Ta$_4$ReMo$_2$Ir (Pmmm, orthorhombic) was studied in LDA (remark: doubtful: the cell and its end members may not have kept one structure), where its mixing enthalpy with respect to Pmmm Ta$_4$Mo$_3$Ir and Pmmm Ta$_4$Re$_3$Ir equals -36.75 meV per atom.